First-principles data

zinc blende ZnS doped with 33.3% Cd on the cation sites, unstressed, disorder represented by a single Zn32Cd16S48 quasirandom cell / DFT (LDA) (remark: not checked against measurements) / lattice constant a 5.446 Å
(Si, C)-codoped rock-salt AlN with 2.08% of the cations replaced by Si and 2.08% of the anions by C, unstressed, disorder represented by a single Al47SiCN47 quasirandom cell / DFT (r2SCAN) (remark: not checked against measurements) / lattice constant a 4.040 Å
layered hexagonal (held flat) GaN with Mg on 16.7% of the cation sites and Si on 16.7% of the cation sites, clamped to the wurtzite phase's (0001) plane at +2% biaxial strain, one quasi-random Ga32Mg8Si8N48 cell / r²SCAN+rVV10 (remark: not checked against measurements) / lattice constant a 3.228 Å / lattice constant c 4.726 Å
CW in P-6m2, No. 187, WC-type structure, under a constant hydrostatic tension of 2 GPa / RPBE / lattice constant a 2.939 Å / lattice constant c 2.861 Å; vs lab value: CW (δ-CW, hexagonal, P-6m2) at ambient pressure: a = 2.906, c = 2.839 Å (298 K)
polar orthorhombic (Pca21) HfO2 with Sr on 6.25% of the cation sites and Nb on 12.5% of the cation sites, unstressed, disorder represented by a single Hf26Nb4Sr2O64 quasirandom cell / DFT (LDA) (remark: not checked against measurements) / lattice constant a 5.192 Å / lattice constant b 4.992 Å / lattice constant c 5.042 Å
layered hexagonal (held flat) AlN with Li on 2.08% of the cation sites and Hf on 4.17% of the cation sites, stress-free, one quasi-random Al45Hf2LiN48 cell / DFT (LDA) (remark: not checked against measurements) / lattice constant a 3.298 Å / lattice constant c 4.134 Å
zinc blende Al0.67Sc0.33N with C on 2.08% of the anion sites and O on 2.08% of the anion sites, unstressed, disorder represented by a single Al32Sc16CN46O quasirandom cell / DFT-PBEsol (remark: not checked against measurements) / lattice constant a 4.535 Å
polar orthorhombic (Pca21) ZrO2 with Al on 6.25% of the cation sites and H on 3.12% of the anion sites, stress-free, one quasi-random Zr30Al2O62H2 cell / DFT-PBEsol (remark: not checked against measurements) / lattice constant a 5.253 Å / lattice constant b 5.024 Å / lattice constant c 5.033 Å
wurtzite ZnO with 8.33% Be on the cation sublattice, (0001) film, biaxial strain ε = +3%, one quasi-random cation arrangement in a Zn44Be4O48 cell / DFT (LDA) (remark: not checked against measurements) / lattice constant a 3.236 Å / lattice constant c 4.924 Å
zinc blende AlN with Be on 25% of the cation sites and Hf on 25% of the cation sites, stress-free, one quasi-random Al24Be12Hf12N48 cell / DFT (r2SCAN) (remark: not checked against measurements) / lattice constant a 4.436 Å
layered hexagonal phase of ZnO with a cadmium cation fraction of 8.33%, constrained to stay flat, lattice-matched in plane to wurtzite (0001), biaxially strained by +3%, one SQS supercell (Zn44Cd4O48) / DFT-PBEsol (remark: not checked against measurements) / lattice constant a 3.357 Å / lattice constant c 4.693 Å
perovskite BaZrO3 with 1 La for Ba and 1 K for Ba in 8 formula units, lowest arrangement found, stress-free, space group P-4m2, pseudocubic axes a ≤ b ≤ c / r²SCAN+rVV10 (remark: not checked against measurements) / lattice constant a 4.161 Å / lattice constant b 4.161 Å / lattice constant c 4.193 Å / volume per formula unit 72.59 Å³ / mean bond angle at the anions that join octahedra 168.5 degrees
Al-substituted polar orthorhombic Hf0.25Zr0.75O2 with Al on 6.25% of cation sites and 1.56% of the O sites vacant to compensate it, unstressed, disorder represented by a single Zr23Hf7Al2O63 quasirandom cell / DFT-PBEsol (remark: not checked against measurements) / lattice constant a 5.236 Å / lattice constant b 5.025 Å / lattice constant c 5.052 Å
(Sr, Zr)-codoped AlN in the rocksalt structure (4.17% and 4.17% of cation sites, respectively), unstressed, disorder represented by a single Al44Sr2Zr2N48 quasirandom cell / DFT (LDA) (remark: not checked against measurements) / lattice constant a 4.105 Å
anatase TiO2 supercell of 16 formula units with 2 In and 1 Mo substituting for Ti, lowest in energy of the arrangements tried, relaxed to σij = 0, P-4m2 space group, indexed on the ideal anatase cell with a ≤ b / DFT (LDA) (remark: not checked against measurements) / lattice constant a 3.766 Å / lattice constant b 3.766 Å / lattice constant c 9.751 Å / volume per formula unit 34.57 Å³
GaN with dual cation substitution by Sr (25%) and Ti (25%) in the layered-hexagonal (h-BN-type) phase, layers held planar, unstressed, disorder represented by a single Ga24Sr12Ti12N48 quasirandom cell / DFT (LDA) (remark: not checked against measurements) / lattice constant a 3.546 Å / lattice constant c 4.719 Å
AlN with dual cation substitution by Mg (16.7%) and Hf (16.7%) in the layered-hexagonal (h-BN-type) phase, layers held planar, lattice-matched in plane to wurtzite (0001), biaxially strained by +3%, one SQS supercell (Al32Mg8Hf8N48) / r²SCAN+rVV10 (remark: not checked against measurements) / lattice constant a 3.333 Å / lattice constant c 4.372 Å
(Be, Si)-codoped GaN in the rocksalt structure (16.7% and 16.7% of cation sites, respectively), unstressed, disorder represented by a single Ga32Be8Si8N48 quasirandom cell / r²SCAN+rVV10 (remark: not checked against measurements) / lattice constant a 4.144 Å
perovskite (SrTiO3)_8 containing 2 Sr-site Na and 2 Ti-site Ta, single SQS realization, lattice and atoms fully relaxed at zero pressure, Cm, axes apc ≤ bpc ≤ cpc / DFT-PBEsol (remark: not checked against measurements) / lattice constant a 3.898 Å / lattice constant b 3.907 Å / lattice constant c 3.907 Å / volume per formula unit 59.50 Å³ / mean bond angle at the anions that join octahedra 167.0 degrees / largest deviation of a cell angle from 90° 0.1 degrees
AlN with dual cation substitution by Be (12.5%) and Ti (12.5%) in the layered-hexagonal (h-BN-type) phase, layers held planar, unstressed, disorder represented by a single Al36Be6Ti6N48 quasirandom cell / DFT (LDA) (remark: not checked against measurements) / lattice constant a 3.255 Å / lattice constant c 4.140 Å
(Ca, Hf)-codoped Al0.75Sc0.25N in the rocksalt structure (8.33% and 8.33% of cation sites, respectively), unstressed, disorder represented by a single Al28Sc12Hf4Ca4N48 quasirandom cell / DFT (r2SCAN) (remark: not checked against measurements) / lattice constant a 4.307 Å
a (001) superlattice of anatase TiO2 and GeO2, 5 and 1 cation planes in turn, stress-free, space group I-4m2, the ideal anatase cell's axes a ≤ b / r²SCAN+rVV10 (remark: not checked against measurements) / lattice constant a 3.748 Å / lattice constant b 3.748 Å / lattice constant c 9.574 Å / volume per formula unit 33.62 Å³
rock salt Al0.75Sc0.25N with As on 2.08% of the anion sites, unstressed, disorder represented by a single Al36Sc12N47As quasirandom cell / DFT (r2SCAN) (remark: not checked against measurements) / lattice constant a 4.208 Å
layered hexagonal phase of ZnO with a manganese cation fraction of 25%, constrained to stay flat, unstressed, disorder represented by a single Zn36Mn12O48 quasirandom cell / DFT (r2SCAN) (remark: not checked against measurements) / lattice constant a 3.467 Å / lattice constant c 4.473 Å
rutile cell of 16 TiO2 formula units with substitution of 1 Pb for Ti and 2 F for O, stress-free C2 cell, most stable atomic arrangement found, axes from the ideal rutile unit cell (a ≤ b) / r²SCAN+rVV10 (remark: not checked against measurements; the rutile cell can't hold a distortion that may lower it) / lattice constant a 4.645 Å / lattice constant b 4.645 Å / lattice constant c 3.011 Å / volume per formula unit 32.47 Å³ / largest deviation of a cell angle from 90° 1.7 degrees
magnesium-doped ZnS, rocksalt phase, doping level 25% of cation sites, unstressed, disorder represented by a single Zn36Mg12S48 quasirandom cell / DFT (LDA) (remark: not checked against measurements) / lattice constant a 5.015 Å
zinc blende ZnS doped with 33.3% Mg on the cation sites, unstressed, disorder represented by a single Zn32Mg16S48 quasirandom cell / r²SCAN+rVV10 (remark: not checked against measurements) / lattice constant a 5.462 Å
AlN with dual cation substitution by Sr (12.5%) and Zr (12.5%) in the layered-hexagonal (h-BN-type) phase, layers held planar, unstressed, disorder represented by a single Al36Sr6Zr6N48 quasirandom cell / r²SCAN+rVV10 (remark: not checked against measurements) / lattice constant a 3.515 Å / lattice constant c 4.308 Å
GaN with dual cation substitution by Zn (25%) and Sn (25%) in the layered-hexagonal (h-BN-type) phase, layers held planar, unstressed, disorder represented by a single Ga24Zn12Sn12N48 quasirandom cell / DFT (LDA) (remark: not checked against measurements) / lattice constant a 3.382 Å / lattice constant c 4.786 Å
zinc blende polymorph of Al0.67Sc0.33N with an anion-site As fraction of 4.17%, unstressed, disorder represented by a single Al32Sc16N46As2 quasirandom cell / DFT (r2SCAN) (remark: not checked against measurements) / lattice constant a 4.587 Å
AlN with dual cation substitution by Zn (16.7%) and Ti (16.7%) in the layered-hexagonal (h-BN-type) phase, layers held planar, lattice-matched in plane to wurtzite (0001), biaxially strained by +3%, one SQS supercell (Al32Zn8Ti8N48) / DFT (LDA) (remark: not checked against measurements) / lattice constant a 3.237 Å / lattice constant c 4.310 Å
(Mg, Ta)-codoped GaN in the rocksalt structure (8.33% and 4.17% of cation sites, respectively), unstressed, disorder represented by a single Ga42Mg4Ta2N48 quasirandom cell / r²SCAN+rVV10 (remark: not checked against measurements) / lattice constant a 4.234 Å